At the r2SCAN+rVV10//rev-vdW-DF2 level, CH2CH* → C2H2* + H* on the Si-terminated Mo5Si3(110) surface (remark: not checked against measurements) shows a reaction energy at infinite separation of the adsorbed species of -0.49 eV.